Simulation summary

When the 57Fe Mössbauer effect in Sn3FeSe in Pm-3m, No. 221 is calculated with r²SCAN, the Fe isomer shift δ (vs. α-Fe) is 0.18 mm/s and the QS(Fe) is 0.00 mm/s.
We ran r2SCAN+rVV10 on ReH2Cl6 in C2/c and found that its magnetic moment per atom is 0.00 Bohr magnetons per atom.
When PtBiBa2O6 in Fm-3m, No. 225 is calculated with r²SCAN, the ΔEf is -1.80 eV atom⁻¹.
We ran r2SCAN+rVV10 shifted to the HSE06 gap on Cs2Pd3Po4 in Fmmm and found that its refractive index na at 589 nm is 3.42, its refractive index for 589 nm light polarised parallel to the b-axis is 3.48 and its real part of the refractive index for E ∥ c at 589 nm is 2.55.
When double perovskite ScNaCs2F6 is calculated with r²SCAN, the ratio of bulk to shear moduli (K/G) is 1.89, the vl is 4.02 km/s, the transverse wave speed cT is 2.24 km/s, the Debye velocity is 2.49 km/s, the TD is 287 K and the glass limit of κ_lat is 0.71 W m-1 K-1.
We ran r²SCAN on Ba2O3H2 in C2/m, No. 12 and found that its ΔEf is -2.15 eV atom⁻¹.
When Ni5Fe3 in Cmmm, No. 65 is calculated with r²SCAN, the ΔEf is -0.10 eV atom⁻¹.
We ran r²SCAN on Sc3Ir2Ga3 in P-62m (remark: metallic, and in good metals electrons carry most of the heat) and found that its ratio of bulk to shear moduli (K/G) is 3.22, its vl is 4.20 km/s, its transverse wave speed cT is 1.97 km/s, its Debye velocity is 2.21 km/s, its TD is 252 K and its glass limit of κ_lat is 0.66 W m-1 K-1.
When Ta3CaSr4O12 in Im-3m, No. 229 is calculated with r²SCAN, the unscreened Drude plasma energy is 2.27 eV, the lowest plasmon excitation energy is 1.12 eV, the spectral width of the transmission window above the plasmon is 3.77 eV, the total solar absorptance of an opaque surface is 80 %, the VLT (10 nm film) is 95 % and the average interband dielectric loss factor ε″ over the 800–2500 nm band is 0.07.
When FeC3O3S in P-1 is calculated with r2SCAN+rVV10, the Bader volume averaged over Fe sites is 9.8 Å3, the Bader volume averaged over C sites is 10.4 Å3, the Bader volume averaged over O sites is 19.2 Å3 and the Bader volume averaged over S sites is 26.5 Å3.
When Al4PtNiY2 in Amm2, No. 38 is calculated with r²SCAN, the nearest-neighbour bond length d(Ni–Al) is 2.44 Å, the nearest-neighbour bond length d(Pt–Al) is 2.54 Å, the nearest-neighbour bond length d(Y–Ni) is 2.84 Å and the nearest-neighbour bond length d(Y–Pt) is 2.89 Å.
When CuFe2P3O12 in R-3c, No. 167 is calculated with r2SCAN+U, the nearest-neighbour bond length d(P–O) is 1.51 Å, the nearest-neighbour bond length d(Fe–O) is 1.91 Å and the nearest-neighbour bond length d(Cu–O) is 2.09 Å.